{"compound": "Cd1 O6 Sn5", "space_group": "Pmm2", "method": "PBE+D3(BJ)", "longest Cd bond length in the first coordination shell [Å]": 2.361}
{"compound": "Cd1 Mg1 O8 Si2 Zn2", "space_group": "C2", "system": "(010) in-plane biaxial strain of -0.5%", "method": "r2SCAN", "longest Cd bond length in the first coordination shell [Å]": 2.149}
{"compound": "CdZnSn4O10", "space_group": "Amm2", "method": "r2SCAN", "longest Cd bond length in the first coordination shell [Å]": 2.459}
{"compound": "CdSbSnBr", "space_group": "Pmmn", "system": "-1.5% uniaxial strain along [010]", "method": "PBEsol", "longest Cd bond length in the first coordination shell [Å]": 2.987, "avg. transverse strain ε_T [%]": 0.558}